DFT results

At the r²SCAN+rVV10 level, one Ne atom in p-OSG (SiCOH) with 2 CH3 per 3 Si (cell composition Si₂₇C₁₈O₄₅H₅₄) (at the saddle point of the hop through one cell's limiting aperture, centered 2.89 Å from the closest atom of the undeformed glass, nearest contact Ne–O 2.94 Å) (remark: the glass is a bond-switching model; a lower path may be missing) shows a Bader effective charge of neon of -0.01 e, a maximum displacement magnitude among the glass matrix atoms of 0.05 angstrom and an energy cost of deforming the glass of 0.00 eV.
At the r²SCAN+rVV10 level, one Ne atom in amorphous phase of HfO₂ (guest stationary in the most stable position of one cell, its centre 2.29 Å from the nearest atom of the empty glass, nearest guest–host pair Ne–O at 2.43 Å) (remark: a learned potential made the glass) shows a Bader effective charge of neon of -0.05 e, a maximum displacement magnitude among the glass matrix atoms of 0.16 angstrom and an energy cost of deforming the glass of 0.09 eV.
According to r²SCAN+rVV10, one Ne atom in densified amorphous SiO2 (at one cell's lowest site, centred 2.77 Å from the nearest atom of the undisturbed glass, closest contact Ne to O 2.79 Å, at rest) (remark: the glass is a bond-switching model) has a Bader effective charge of neon of -0.02 e, a maximum displacement magnitude among the glass matrix atoms of 0.04 angstrom and an energy cost of deforming the glass of 0.00 eV.
At the r²SCAN+rVV10 level, one Ne atom in hydrogenated amorphous silicon (a-Si:H) containing 10% hydrogen (H₁₂Si₁₀₈ supercell) (guest at the transition state, in the ring of 8 Si forming one cell's bottleneck, centered 1.15 Å from the nearest atom of the guest-free glass, with a closest Ne–H contact of 2.02 Å) (remark: a learned potential made the glass; the top is approximate, as no saddle converged) shows a Bader effective charge of neon of -0.11 e, a maximum displacement magnitude among the glass matrix atoms of 0.89 angstrom and an energy cost of deforming the glass of 0.73 eV.
According to r²SCAN+rVV10, one Ne atom in amorphous SiOCN with 11 at.% H (Si₄₀O₄₀N₁₈C₁₀H₁₄ model) (at one cell's bottleneck, in a ring of 9 Si, 1 C, 3 N and 5 O atoms, centred 2.07 Å from the nearest atom of the undisturbed glass, closest contact Ne to H 2.28 Å, at the transition state) (remark: the glass is a bond-switching model) has a Bader effective charge of neon of -0.04 e, a maximum displacement magnitude among the glass matrix atoms of 0.95 angstrom and an energy cost of deforming the glass of 0.19 eV.
According to r²SCAN+rVV10, one Ne atom in hydrogenated amorphous SiC with 42 atomic percent hydrogen (simulated as Si₄₀C₄₄H₆₀) (guest stationary in the most stable position of one cell, its centre 2.33 Å from the nearest atom of the empty glass, nearest guest–host pair Ne–H at 2.38 Å) (remark: the glass is a bond-switching model) has a Bader effective charge of neon of -0.03 e, a maximum displacement magnitude among the glass matrix atoms of 0.13 angstrom and an energy cost of deforming the glass of 0.01 eV.
At the r²SCAN+rVV10 level, one Ne atom in hydrogenated amorphous SiCN with 39 atomic percent hydrogen (simulated as Si₃₆N₂₂C₂₈H₅₄) (guest stationary in the most stable position of one cell, its centre 2.67 Å from the nearest atom of the empty glass, nearest guest–host pair Ne–H at 2.67 Å) (remark: the glass is a bond-switching model) shows a Bader effective charge of neon of -0.02 e, a maximum displacement magnitude among the glass matrix atoms of 0.01 angstrom and an energy cost of deforming the glass of 0.00 eV.
According to r²SCAN+rVV10, one Ne atom in amorphous phase of Al₂O₃ (guest stationary in the most stable position of one cell, its centre 2.51 Å from the nearest atom of the empty glass, nearest guest–host pair Ne–O at 2.57 Å) (remark: a learned potential made the glass) has a Bader effective charge of neon of -0.05 e, a maximum displacement magnitude among the glass matrix atoms of 0.08 angstrom and an energy cost of deforming the glass of 0.04 eV.